Task: estimate the r2SCAN with spin–orbit coupling result for electrons in SiS2 (P21/c).
Answer: largest ratio of power factor to scattering time at 300 K with a thermopower of at least 100 μV/K in magnitude 4.1 ×10¹⁰ W/(m K² s)

Task: estimate the r2SCAN with spin–orbit coupling result for electrons in tetragonal Ru2Si3 (P-4c2) (remark: The undoped crystal's own electrons and holes change the coefficient by 10 μV/K or more up to 10¹⁸ per cm³ at 600 K and up to 10¹⁹ at 900 K, and the second set's often at heavier doping and lower temperature too. Those values, of which some even have their sign reversed, hang on the gap, and on giving electrons and holes the same relaxation time. HSE06 gives these bands a gap of 0.87 eV).
Answer: largest ratio of power factor to scattering time at 300 K with a thermopower of at least 100 μV/K in magnitude 8.3 ×10¹⁰ W/(m K² s)